Simulation summary

Within DFT (r2SCAN), an In atom (bonded to 6 O; 3.01 Å from the defect) at an O vacancy holding one H (charge +1; as H on metal; the missing O was bonded to 3 In and 1 Zn; nearest metals Zn at 1.6 Å, In at 2.1 Å, In at 2.6 Å, Zn at 3.0 Å and In at 3.0 Å) in a-InGaZnO (In:Ga:Zn = 5:1:3) (remark: such values missed their lab check, which had only other elements; a learned potential made the glass) is found to have a nuclear quadrupole interaction constant C_Q(¹¹⁵In) of 189 MHz and an EFG asymmetry parameter η of 0.81.

Within hybrid DFT (HSE06), a ruthenium substitutional on barium in tetragonal perovskite BTO (each chemical potential set to the energy per atom of the pure element) (remark: the perfect host is probably unstable at 0 K; a hybrid suits this metal reservoir poorly; not checked against measurements) is found to have an E$_{form}$ at the VBM (q = 0) of 7.21 eV, an E$_{form}$ at the VBM (q = -1) of 10.03 eV and an E$_{form}$ at the VBM (q = -2) of 13.39 eV.

An O atom (bonded to 1 In and 3 Zn; 2.73 Å from the defect) at interstitial H (charge -1; as H on metal; nearest metals Zn at 1.6 Å, In at 2.1 Å, Zn at 2.6 Å, Zn at 3.2 Å and Zn at 3.2 Å) in amorphous indium zinc oxide with an atomic In:Zn ratio of 1:5 was studied in HSE06 on r²SCAN geometries (remark: such values missed their lab check; a learned potential made the glass; usually not the lowest form at this charge), where its ¹⁷O quadrupolar coupling constant C_Q equals 1.96 MHz.

Within rev-vdW-DF2, W on Hf's site in free-standing monolayer 1T-HfSe2 (remark: a lower bound, as the guest's own compounds aren't counted; not checked against measurements) is found to have a defect formation energy in the neutral charge state, Hf-rich limit, bulk bcc W as the W reservoir of 4.06 eV and a defect formation energy in the neutral charge state, Se-rich limit, bulk bcc W as the W reservoir of 0.24 eV.

The etch step (*Ge)(*Si)SiF2 + H(g) → (*Si)SiHF2 + *Ge• (H• breaking the Si-Ge back bond, from the Si side; once the site has reacted with 1 F2) on Si$_{0.5}$Ge$_{0.5}$(100)-(2×1) with one F per dimer atom (Si centre initially coordinated by F at 1.59 and 1.59 Å, Si at 2.34 Å and Ge at 2.38 Å, 1.22 nm² supercell) was studied in r²SCAN+rVV10 (remark: its electronic state is in doubt; one random arrangement of the alloy), where its ZPE correction to the reaction energy (separated reactants → product) equals 0.22 eV.

the gas-phase DEA reaction ReO(OH) + e⁻ → Re(OH)⁻ + O was studied in r²SCAN-D4//ωB97X-D3(BJ) (remark: not checked against measurements), where its thermochemical threshold at 0 K equals 6.40 eV.

the reaction Co(iPr-dad)2* → Co(CH3CH(CH3)NCHCNCH(CH3)CH3)(iPr-dad)* + H* on Co/Si-terminated CoSi(100) (iPr-dad: 1,4-diisopropyl-1,4-diazabutadiene) was studied in r²SCAN+rVV10//rev-vdW-DF2 (remark: this method puts whole depositions too far uphill; the energy of spin polarization is rev-vdW-DF2's; an adsorbed state has a lower form, perhaps behind a barrier; the slab's lower magnetic state isn't used), where its reaction energy with each species adsorbed separately equals -2.10 eV.

Within a collision-limit estimate on ωB97M(2)//PBE0-D3(BJ), the gas-phase reaction InCl2(NiPr2) → InCl2 + NiPr2 (remark: not checked against measurements) is found to have a log10(k∞,max/s⁻¹) at 200 °C of -7.3, a log10(k∞,max/s⁻¹) at 300 °C of -2.6 and a log10(k∞,max/s⁻¹) at 400 °C of 0.8.

the reaction Rh(EtCp)(CO)2* → Rh(CO)2* + (EtCp)* on Rh(111) was studied in RPBE//rev-vdW-DF2 (remark: this method puts whole depositions too far uphill), where its reaction energy with each species adsorbed separately equals -0.05 eV.

The etch step (*O)SiF3 + HF(g) + H2O(g) → *OH + H2O(g) + SiF4(g) (HF breaking the last Si-O back bond, with H2O as the proton's relay; once the site has reacted with 2 HF) on amorphous SiO2 with 4.1 OH per nm² (at a site where one Si atom starts bonded to F at 1.57, F at 1.57, F at 1.57, O at 1.59 Å, 1.45 nm² cell) was studied in r²SCAN+rVV10 (remark: one patch of a glass that a learned potential made; one site of one small amorphous model; the surface is metastable, as it has a lower form), where its new oxygen–hydrogen bond length in the product equals 0.96 Å.

the gas-phase oxidative addition MoCp(CO)(NO) + HCl → MoHCpCl(CO)(NO) was studied in ωB97X-D3(BJ), where its charge on the molybdenum centre in the product by Hirshfeld partitioning equals 0.44 e.

The band of the antisymmetric deformation of CH3 bonded to Ge (2 modes per cell) at the reacting site after the step SiH3CH3(g) → SiH3* + CH3* (at neighbouring atoms of two dimers in one row (bare Ge and bare Ge)) on Si(001)-(2×1) surface terminated with hydrogen except at the reaction site (lateral cell size 2.4 nm²) was studied in r²SCAN+rVV10 (remark: not checked against measurements; this method's intensities are noisy on Si and Ge, and weak ones by twofold or more; the product may have lower forms), where its infrared intensity I$_{⊥}$ (per cell, field perpendicular to the surface plane) equals 2.0 km/mol.

Within DFT (r2SCAN), Nb at the Σ9 (221)[1-10] symmetric tilt grain boundary in bcc Mo (substituting for Mo 0.6 Å from the boundary plane, one solute atom per 0.89 nm²) (remark: this method missed its lab check) is found to have a segregation energy from substitutional solution in bulk molybdenum (negative when the solute is bound) of -0.01 eV.

Within B3LYP-D4/C-PCM, the fourth intermediate in the aqueous cleavage of the Si-N bond of Si(NHSiH3)2F-NHSiH3 (a cluster model of silicon nitride) by water (helped by H2SO4) (3 further explicit waters, etchant at 1 mol/L, its parts already together, associative path; at this point: adduct) is found to have a length of the Si–N bond to the leaving group of 2.000 Å.

the gas-phase ion-pair formation e⁻ + Bi(OMe)3 → Bi(OMe)2⁻ + OCH3⁺ (rearranged) + e⁻ was studied in CCSD(T)//ωB97X-D3(BJ) (remark: not checked against measurements), where its thermochemical threshold at 0 K equals 8.48 eV.

Within hybrid DFT (HSE06), an O vacancy (charge +1; the missing O was bonded to 2 Ga and 1 Zn; nearest metals Ga at 1.4 Å, Ga at 1.7 Å, Zn at 2.6 Å, Zn at 3.1 Å and Zn at 3.2 Å) in amorphous gallium zinc oxide with an atomic Ga:Zn ratio of 1:5 (remark: not checked against measurements; a learned potential made the glass; the structure isn't a minimum in HSE06) is found to have an energy relative to the average of the states with one more and one fewer electron (positive means this form is never stable) of 0.79 eV.